Computed values

Pd₂Ge (space group P6₃/mmc), in the Pd₂Sn lattice by r²SCAN-L → calculated band gap Eg 0.00 eV
anti-CdI2-type Ti₂O, +1% axial strain in the [0001] direction by vdW-DF3-opt2 → calculated band gap Eg 0.00 eV
TaNi6Ga (space group P4/mmm) by DFT-PBEsol → calculated band gap Eg 0.00 eV
SrCaNi₄F₁₂ (space group C2/m) by DFT-HSE06 → calculated band gap Eg 6.34 eV
Ca₂TiSnPN₃ (space group Pm) by DFT-r2SCAN → calculated band gap Eg 0.38 eV
ilmenite-type MgSiO₃ by DFT (LDA) → calculated band gap Eg 6.22 eV [expt.: MgSiO3 (enstatite, Pbca): band gap = 8.8 eV (300 K, normal-incidence specular reflectance)]
TiIn₇ (space group Fm-3m) by DFT-PBEsol → calculated band gap Eg 0.00 eV
C₆H₁₂Se₂ (space group P-1), at 1.5 GPa by M08-HX → calculated band gap Eg 5.04 eV
Ni₂Au (space group P-3m1) by DFT (LDA) → calculated band gap Eg 0.00 eV
Ge₆Se₅Te (space group C2/m), +1% axial strain in the [010] direction by DFT-HSE06 → calculated band gap Eg 0.29 eV
stillwellite-type CaBPO₅ by AM05 → calculated band gap Eg 5.47 eV
CdAlSbS (space group R3m) by DFT-HSE06 → calculated band gap Eg 1.03 eV
Na2YLaO4 (space group P2/m) by DD-PBE0 → calculated band gap Eg 6.25 eV
Ni₂Ag₂In₅Bi (space group P3m1) by HSE12s+SOC → calculated band gap Eg 0.00 eV
Cs3Tl2GaO6 (space group C2/m), +1.5% biaxial strain in the (010) plane by DFT-HSE06 → calculated band gap Eg 2.34 eV
Nb₅Mo (space group P4/mmm), [001]–[110] shear strain: +5.4% by OFR2 → calculated band gap Eg 0.00 eV